Computed values

(101)-oriented α-cristobalite SiO2 with a single-silanol surface concentration of 4.9 × 10¹⁴ cm⁻², O atom (in Cl3H2HfO3Sn; bonded to Sn and Hf; accepting an H bond from O) of the adsorbed product of the step Sn-O-H* + HfCl4 → Sn-O-HfCl3* + HCl (earlier: SnCl4 binds at O-H and loses Cl as HCl, then H2O replaces the grafted group's Cl with OH, releasing HCl (three times)), adsorbate coverage of 0.61 per nm² by r2SCAN ΔSCF on r2SCAN+rVV10 geometries (remark: its lab check passed, but had no case like this; the product may have lower forms) → O 1s binding energy (referenced to the vacuum level of the adsorbate-free surface, calibrated to one measured line) 536.73 eV, binding energy offset of the oxygen 1s photoemission peak from the substrate's own peak -1.24 eV, initial-state term of ΔEB(O 1s) relative to the substrate line -0.06 eV, relaxation contribution to the O 1s chemical shift with respect to the substrate peak -1.18 eV